Computed values

## orthorhombic Y2Au5Al8Si2 (Cmmm)
r²SCAN results
mean Bader effective charge Q_B of Y: 1.74 e
mean Bader effective charge Q_B of Au: -3.42 e
mean Bader effective charge Q_B of Al: 1.86 e
mean Bader effective charge Q_B of Si: -0.61 e